Formula, Space group, Functional, Remark, Highest-frequency Γ mode without LO–TO splitting [cm⁻¹]
ordered SnS0.5Se1.5, Pm, rVV10, without LO-TO splitting, 267
Mo6RuAl, Pm-3, PET-MAD-S 1.6 (machine-learned potential), without LO-TO splitting, 326
PtNi2Ga3, P4/mmm, HSE06, without LO-TO splitting, 212
rhombohedral Ca3SiO5, -, PBEsol, without LO-TO splitting, 945